Simulation summary

Task: estimate the LDA result for orthorhombic AgGa4 in Ccce, No. 68 (remark: doubtful: it includes the strain energy of another functional's geometry).
Answer: E_form 0.0 eV atom⁻¹

Task: estimate the PET-OMAD-S (machine-learned potential) result for orthorhombic Ge4LaSc3Si4 in C222, No. 21.
Answer: E_form -0.5 eV atom⁻¹

Q: What does PBEsol give for monoclinic Ca4O8PbSn in P2/m, No. 10?
A: The E_form is -2.5 eV atom⁻¹.

Task: estimate the PBEsol result for orthorhombic S3SeZn4 in Amm2, No. 38.
Answer: E_form -0.8 eV atom⁻¹

Task: estimate the MACE-MPA-0+D3(BJ) (machine-learned potential) result for a sheet of alpha-GaTe (1 layer).
Answer: E_form -0.2 eV atom⁻¹

Q: What does LDA give for In2Ga4Se3S3 in Cm?
A: The E_form is -0.6 eV atom⁻¹.

Q: What does PET-OMAD-S (machine-learned potential) give for tetragonal CdS5Zn4 in I-4m2, No. 119?
A: The E_form is -0.8 eV atom⁻¹.

Task: estimate the MACE-MPA-0+D3(BJ) (machine-learned potential) result for orthorhombic PtSiTi in Pnma, No. 62.
Answer: E_form -1.1 eV atom⁻¹

Q: What does BLYP give for BaPbZr2O6 in Pmm2?
A: The E_form is -3.2 eV atom⁻¹.

Q: What does r2SCAN+rVV10 give for tetragonal CTe2Ti2 in I4/mmm, No. 139?
A: The E_form is -0.6 eV atom⁻¹.

Task: estimate the PBEsol result for hexagonal CrN3Sr3 in P63/m, No. 176 (remark: doubtful: it includes the strain energy of another functional's geometry).
Answer: E_form -0.9 eV atom⁻¹

Q: What does PET-OMAD-S+D3(BJ) (machine-learned potential) give for orthorhombic Al4GaP5 in Imm2, No. 44?
A: The E_form is -0.5 eV atom⁻¹.

Task: estimate the rev-vdW-DF2 result for rhombohedral GePbSnTe4 in R3m, No. 160.
Answer: E_form -0.2 eV atom⁻¹

Task: estimate the PBEsol result for C40 Ge2Ta.
Answer: E_form -0.3 eV atom⁻¹

Q: What does PBEsol give for hexagonal CaCoFeMg9 in P-6m2, No. 187?
A: The E_form is 0.1 eV atom⁻¹.

Q: What does SCAN give for NaLiAg6I8 in F-43m (remark: doubtful: it includes the strain energy of another functional's geometry)?
A: The E_form is -0.6 eV atom⁻¹.